| Crystal | Symmetry | Method | Remark | Cell volume per atom [Å^3/atom] |
|---|---|---|---|---|
| rhombohedral H6PdSr | No. 166 | rSCAN | doubtful: the cell isn't fully relaxed | 10.3 |
| orthorhombic Mo9TaTi2 | No. 71 | HSE06 | - | 15.6 |